PBEsol predicts that orthorhombic diruthenium phosphide (Ru$_{2}$P) in Pnma, no. 62 (after r2SCAN structural relaxation, unit cell with b < a < c) has a ballistic conductance per area (across the (111) plane) of 0.391 ×10¹⁵ S/m².

r²SCAN+rVV10 gives single Ir atom on freestanding pristine monolayer 1H-MoTe$_{2}$ (most stable binding configuration) a distance from the sheet's mid-plane of 0.00 Å, a Bader charge of Ir of -0.58 e, a Hirshfeld moment of Ir of 0.06 μB, a net spin moment of 1 μB, a shortest Ir-Mo distance of 2.48 Å and a shortest Ir-Te distance of 2.59 Å.

ωB97M-V//ωB97X-D3(BJ) gives gaseous BCl(OSiH3) (name: chloro(siloxo)boron) (remark: not checked against measurements) an adiabatic ionization energy of 6.26 eV.

r²SCAN+rVV10//rev-vdW-DF2 predicts that the reaction W((CH3)3CN)* → W(CH3C(CH2)(CH3)N)* + H* on W(110) (remark: the same calculation in rev-vdW-DF2 missed its lab check; a bond is so stretched that an adsorbate may be little more than its pieces; a ligand is bound by another atom than usual; the barrier may be far too high, as the path may not begin at the reactant's lowest pose) has an activation barrier from the adsorbed reactant of 1.32 eV.

PBE0-D3(BJ)//ωB97X-D3(BJ) predicts that dissociative electron ionisation of an isolated WSCl molecule into WCl⁺, atomic sulfur and 2 outgoing electrons (remark: not checked against measurements) has a thermochemical threshold energy at 0 K of 13.45 eV.

r²SCAN with semicore states gives an O atom (bonded to 1 In, 1 Ga and 2 Zn at 1.95 to 2.13 Å) in amorphous multicomponent oxide with In, Ga and Zn cations in a mole ratio of 3:1:1 (pristine, quenched model 1) (remark: such values missed their lab check; a learned potential made the glass) a quadrupole coupling C_Q of ¹⁷O of 2.03 MHz.

RPBE//r²SCAN+rVV10 gives the reaction Zr(hfac)* + F* + Hhfac(g) → Zr(hfac)2* + HF(g) at a top Zr atom (originally bonded to 6 F) on β-ZrF$_{4}$($\bar{1}$11) surface (lateral cell area of 1.80 nm²) (remark: not checked against measurements) a reaction energy of the ligand's uptake of 1.02 eV.

optB88-vdW//rev-vdW-DF2 gives the dissociation of adsorbed SiH$_{2}$F$_{2}$ into adsorbed SiH$_{2}$F and F on Mo(110) (remark: not checked against measurements) a reaction energy (each species adsorbed separately) of 0.03 eV.

PBE0-D3(BJ)//ωB97X-D3(BJ) gives dissociative electron ionisation of an isolated GaClI$_{2}$ molecule into GaI$_{2}$⁺, atomic chlorine and 2 outgoing electrons (remark: not checked against measurements) a thermochemical threshold energy at 0 K of 11.34 eV.

ωB97X-D3(BJ) predicts that gaseous WF5(OSiMe3)⁻ (doublet, anion of: pentafluoro(trimethylsiloxo)tungsten) has a zero-point energy of 3.439 eV.

r²SCAN-D4//ωB97X-D3(BJ) predicts that gaseous Ni(CH3)Cl (remark: the singlet is spin-contaminated, so the true gap may be twice this) has an energy of the singlet relative to the triplet of 31.2 kJ/mol.

r²SCAN + Boltzmann transport with a constant mean free path predicts that hexagonal Ni$_{6}$MgGe$_{6}$ in P6/mmm, no. 191 (after r2SCAN structural relaxation) (remark: not checked against measurements) has a transverse orbital magnetoresistance Δρ/ρ (averaged over three axes, with field times mean free path at 100 T nm) of 3.0 %, a transverse orbital magnetoresistance Δρ/ρ (averaged over three axes, with field times mean free path at 1000 T nm) of 72 %, a longitudinal orbital magnetoresistance Δρ/ρ (averaged over three axes, with field times mean free path at 100 T nm) of 1.6 % and a longitudinal orbital magnetoresistance Δρ/ρ (averaged over three axes, with field times mean free path at 1000 T nm) of 27 %.

optB88-vdW//rev-vdW-DF2 gives the reaction 8/3 CoAl(s) + Co(acac)2(g) → 4/3 Al2O3(s) + 11/3 Co(s) + 13/2 C(s) + 7/2 CH4(g) (acac: acetylacetonate) (remark: this method missed its lab check, putting depositions too far uphill) an electronic reaction energy of -14.12 eV, a reaction free energy with each gas at 1 bar (200 °C) of -15.25 eV, a reaction free energy with each gas at 1 bar (300 °C) of -15.44 eV and a reaction free energy with each gas at 1 bar (400 °C) of -15.61 eV.

HSE06 predicts that an interstitial germanium atom (Ge$_{\mathrm{i}}$) in c-silicon (M$_{tot}$ = 0 μ_B at q = +2, M$_{tot}$ = 1 μ_B at q = +1) (remark: one charge is never the lowest (negative U)) has a transition level above valence band (+2/+1) of 0.81 eV and a transition level below conduction band (+2/+1) of 0.33 eV.

HSE06 predicts that copper at the silicon position (Cu$_{\mathrm{Si}}$) in 4H-silicon carbide (4H polytype, charge +1, spin 1, on the hexagonal site of Si, about C1 symmetry, nucleus: Si with 4 C at 1.86 to 1.89 Å, 1.86 Å from the atom with the most spin) (remark: rough, as it's sensitive to the k-mesh; the isotropic part lacks core polarization) has a principal ²⁹Si hyperfine value (smallest in size) of 7.80 MHz, a principal ²⁹Si hyperfine value (middle in size) of 9.41 MHz and a principal ²⁹Si hyperfine value (largest in size) of 9.89 MHz.

harmonic transition-state theory on RPBE//rev-vdW-DF2 predicts that the cleavage of adsorbed Si$_{2}$H$_{6}$ into 2 surface-bound SiH$_{3}$ fragments on the silicon-terminated (011) surface of IrSi (unit cell with b < a < c) (remark: it probably has a faster way to split; only an estimate, as no saddle converged; further bonds break past the saddle; the reactant is unbound in this method, so this means little) has a log10 of the forward rate constant in s⁻¹ (200 °C) of 4.5, a log10 of the forward rate constant in s⁻¹ (300 °C) of 5.7 and a log10 of the forward rate constant in s⁻¹ (400 °C) of 6.6.

ωB97M-V//ωB97X-D3(BJ) predicts that the gas-phase dissociative ionization e⁻ + 2-C5F8 → C2F5⁺ + CF3CC + 2 e⁻ (parent molecule: octafluoro-2-pentyne) has a thermochemical threshold energy at 0 K of 14.51 eV.

PBEsol predicts that wurtzite AlN co-doped with Zn (8.33% of cation sites) and Ti (8.33% of cation sites) ((0001) film, +1% biaxial strain, one Al$_{40}$Zn$_{4}$Ti$_{4}$N$_{48}$ SQS) (remark: the same calculation in r2SCAN+rVV10 missed its lab check) has an electromechanical coupling kt² of 12.3 %.

HSE06-D3(BJ)//r²SCAN+rVV10 gives the etch step (*Ge)SiHF2 + H2O(g) → *GeH + SiHF2(OH)(g) (H2O breaking the last Si-Ge back bond) on Ge(111) with a single hydrogen atom chemisorbed on each first-layer germanium atom (periodic slab with a lateral area of 1.25 nm²) (remark: r2SCAN+rVV10 missed its lab check on barriers) an activation barrier (from the adsorbed state) of 1.15 eV, a transition-state energy (relative to the separated reactants) of 0.94 eV, a reverse barrier (from the adsorbed products) of 1.86 eV and an overall barrier (largest rise from any state to a later one, desorption included) of 1.15 eV.

rev-vdW-DF2 gives the reaction Zn(C2H5)(dmap)* → Zn(C2H5)* + dmap* on Cu(111) (dmap: 1-dimethylamino-2-propoxide) (remark: this method puts whole depositions too far uphill) a reaction energy (each species adsorbed separately) of -0.21 eV.

scalar-relativistic r²SCAN predicts that the isolated neutral Ar–Lu diatomic system (lowest electronic state found, unrestricted calculation) has a net number of unpaired spins (3.5 Å apart) of 1.

PBEsol on HSE06 geometries predicts that C on O's site in wurtzite ZnO in P63mc (charge 0, spin 1, about C1 symmetry, nucleus: O with 4 Zn at 1.97 to 2.00 Å, 3.18 Å from the atom with the most spin, mean of 2 alike) has an isotropic ¹⁷O hyperfine coupling a of -9.87 MHz, an axial ¹⁷O hyperfine coupling b (A∥ = a + 2b) of -3.93 MHz and a net spin on the atom (in its Voronoi cell) of 0.049 electrons.

r²SCAN with HSE06 band edges predicts that Si on O's site in monoclinic HfO2 in P21/c (on the 4e site with 3 Hf + 1 O neighbours at a mean 2.19 Å) has a zero phonon line (electron capture at charge +3) of 2.89 eV, a relaxation energy (electron capture at charge +3) of 1.13 eV, a mean phonon energy (electron capture at charge +3) of 47 meV, a lower bound on the Huang Rhys factor (electron capture at charge +3) of 24.1, a classical barrier to nonradiative capture (electron capture at charge +3) of 0.68 eV and an emission width at 300 K (electron capture at charge +3) of 0.64 eV.

DD-PBE0 on HSE06 geometries predicts that a nitrogen–vacancy defect pair (N$_{\mathrm{O}}$–V$_{\mathrm{O}}$) in monoclinic IGZO (InGaZnO$_{4}$) in P2/m, no. 10 (Ga and Zn ordered in rows, charge 0, spin 1/2, on the O site with 2 Ga and 2 Zn at a mean 1.99 Å and the O site with 2 Ga and 2 Zn at a mean 2.03 Å, about C1 symmetry, nucleus: In with 6 O at 2.14 to 2.22 Å, 3.6 Å from the atom with the most spin) (remark: this charge is never the stable one; the isotropic part lacks core polarization) has an isotropic ¹¹⁵In hyperfine coupling a of 66.7 MHz and an axial ¹¹⁵In hyperfine coupling b (A∥ = a + 2b) of 1.87 MHz.